{"formula": "K3LiMg2Mn2Zn7P8Te", "sg": "Cm", "xc": "DFT (r2SCAN)", "maximum local magnetic moment [μ_B]": 4.02, "saturation magnetic polarisation Js [T]": 0.00, "energetic preference for ferromagnetism over the lowest-lying alternative ordering [meV per magnetic atom]": -97}
{"formula": "CuPt2ScO6", "sg": "P2", "xc": "DFT (r2SCAN)", "maximum local magnetic moment [μ_B]": 0.64, "energetic preference for ferromagnetism over the lowest-lying alternative ordering [meV per magnetic atom]": -5}
{"formula": "Li2FeO3", "sg": "C2/m", "xc": "hybrid DFT (HSE06)", "maximum local magnetic moment [μ_B]": 3.17, "saturation magnetic polarisation Js [T]": 0.00, "energetic preference for ferromagnetism over the lowest-lying alternative ordering [meV per magnetic atom]": -61}
{"formula": "AgMoPO4F2", "sg": "P-1", "xc": "r2SCAN+rVV10", "maximum local magnetic moment [μ_B]": 1.05, "saturation magnetic polarisation Js [T]": 0.00, "modulus of the electron spin polarization P(EF) [%]": 0.00, "energetic preference for ferromagnetism over the lowest-lying alternative ordering [meV per magnetic atom]": -12}
{"formula": "ZnNiSb2O5", "sg": "P-1", "xc": "r2SCAN+U+rVV10", "maximum local magnetic moment [μ_B]": 1.66, "saturation magnetic polarisation Js [T]": 0.00}
{"formula": "Ag2TaNbTe5", "sg": "Cmc2_1", "xc": "r2SCAN+rVV10", "remark": "the magnetic order is undecided", "maximum local magnetic moment [μ_B]": 0.16, "saturation magnetic polarisation Js [T]": 0.01, "modulus of the electron spin polarization P(EF) [%]": 4, "energetic preference for ferromagnetism over the lowest-lying alternative ordering [meV per magnetic atom]": 1}
{"formula": "Nb2OTe2", "sg": "P2/m", "xc": "r2SCAN+rVV10", "maximum local magnetic moment [μ_B]": 0.03, "saturation magnetic polarisation Js [T]": 0.01, "modulus of the electron spin polarization P(EF) [%]": 3}
{"formula": "CsBeVS3", "sg": "P21/m", "xc": "DFT (r2SCAN)", "remark": "the magnetic order is undecided", "maximum local magnetic moment [μ_B]": 1.72, "saturation magnetic polarisation Js [T]": 0.17, "energetic preference for ferromagnetism over the lowest-lying alternative ordering [meV per magnetic atom]": 0.0}
{"formula": "FeInO3", "sg": "R3m", "xc": "hybrid DFT (HSE06)", "maximum local magnetic moment [μ_B]": 3.87, "saturation magnetic polarisation Js [T]": 0.00, "energetic preference for ferromagnetism over the lowest-lying alternative ordering [meV per magnetic atom]": -189}
{"formula": "BaV13O18", "sg": "R-3", "xc": "hybrid DFT (HSE06)", "maximum local magnetic moment [μ_B]": 1.98, "saturation magnetic polarisation Js [T]": 0.00}
{"formula": "RuReO6", "sg": "R-3", "xc": "DFT (r2SCAN)", "maximum local magnetic moment [μ_B]": 0.99, "saturation magnetic polarisation Js [T]": 0.00, "modulus of the electron spin polarization P(EF) [%]": 0.00, "energetic preference for ferromagnetism over the lowest-lying alternative ordering [meV per magnetic atom]": -132}
{"formula": "V2GaSn", "sg": "F-43m", "xc": "DFT (r2SCAN)", "maximum local magnetic moment [μ_B]": 2.20, "saturation magnetic polarisation Js [T]": 0.18, "modulus of the electron spin polarization P(EF) [%]": 7, "energetic preference for ferromagnetism over the lowest-lying alternative ordering [meV per magnetic atom]": -122}
{"formula": "Ru2WO6", "sg": "P2_1/c", "xc": "DFT (r2SCAN)", "maximum local magnetic moment [μ_B]": 0.80, "saturation magnetic polarisation Js [T]": 0.24, "modulus of the electron spin polarization P(EF) [%]": 97, "energetic preference for ferromagnetism over the lowest-lying alternative ordering [meV per magnetic atom]": 6}
{"formula": "MnOs2O6", "sg": "P4_2/mnm", "xc": "hybrid DFT (HSE06)", "remark": "the magnetic order is undecided", "maximum local magnetic moment [μ_B]": 3.57, "saturation magnetic polarisation Js [T]": 0.06, "energetic preference for ferromagnetism over the lowest-lying alternative ordering [meV per magnetic atom]": -59}
{"formula": "CuPd2F6", "sg": "P2_1/c", "xc": "DFT (r2SCAN)", "maximum local magnetic moment [μ_B]": 1.34, "energetic preference for ferromagnetism over the lowest-lying alternative ordering [meV per magnetic atom]": -72}
{"formula": "MnAs", "sg": "P4/nmm", "xc": "DFT (r2SCAN)", "maximum local magnetic moment [μ_B]": 3.63, "saturation magnetic polarisation Js [T]": 0.00, "modulus of the electron spin polarization P(EF) [%]": 0.00, "energetic preference for ferromagnetism over the lowest-lying alternative ordering [meV per magnetic atom]": -99, "experimental value": "MnAs (NiAs type, P63/mmc): ordered moment = 3.4 μB (for Mn); MnAs (P63/mmc): saturation magnetisation = 0.842 T (298 K)"}